Simulation summary

orthorhombic francium palladium antimonide FrPd2Sb (#59); r2SCAN+rVV10; nearest neighbours (Pd–Sb) 2.65 Å; nearest neighbours (Fr–Pd) 3.62 Å
ScIr2Ga3 (Cmcm); r²SCAN; plasma frequency 4.52 eV; rms Fermi velocity 6.09 ×10⁵ m/s; resistivity times mean free path 15.5 ×10⁻¹⁶ Ω m²; lowest plasma frequency 3.76 eV; highest plasma frequency 5.34 eV; resistivity times mean free path along best axis 12.2 ×10⁻¹⁶ Ω m²